First-principles data

Compound	Symmetry	Theory	Result
monoclinic HoWO$_{4}$Cl	C2/m	r²SCAN shifted to the HSE06 gap	refractive index at 589 nm (along b) 1.86; refractive index at 589 nm (at 5° from c) 1.96; refractive index at 589 nm (nearly perpendicular to the bc plane) 1.97
RbLaBeSe3	Cmcm	r²SCAN+rVV10 shifted to the HSE06 gap	refractive index at 589 nm (along a) 2.40; refractive index at 589 nm (along b) 2.23; refractive index at 589 nm (along c) 2.41
monoclinic HgZr$_{2}$I$_{4}$	C2/m	r²SCAN+rVV10 shifted to the HSE06 gap	refractive index at 589 nm (perpendicular to the bc plane) 2.77; refractive index at 589 nm (along b) 3.33; refractive index at 589 nm (along c) 3.59
HgPuO2(TeO3)2	C2/m	r²SCAN+rVV10 shifted to the HSE06 gap	refractive index at 589 nm (nearly perpendicular to the bc plane) 2.09; refractive index at 589 nm (along b) 2.11; refractive index at 589 nm (at 8° from c) 2.21